Simulation summary

* ZrRuPtZn [Pmmm]: SevenNet-l3i5 (machine-learned potential) volume 16.2 Å^3/atom